Calculated properties

4H-CSi, defect pair of a magnesium substitutional on silicon and a fluorine substitutional on carbon, 4H polytype, charge +1, on the Si site with 4 C at 1.88 to 1.89 Å and the C site with 4 Si at 1.88 to 1.90 Å
functional: r²SCAN
remark: such values missed their lab check
mean initial-state C 1s binding energy shift of 2 atoms at 3.6 Å from the defect centre, relative to the pristine crystal: 0.70 eV
mean initial-state C 1s binding energy shift of 2 atoms at 3.9 Å from the defect centre, relative to the pristine crystal: 0.89 eV
mean initial-state Si 2p binding energy shift of 2 atoms at 3.9 Å from the defect centre, relative to the pristine crystal: -0.06 eV
Si 2p initial-state CLS (binding-energy scale, perfect-crystal reference) of one atom at a distance of 4.0 Å from the defect centre: -0.02 eV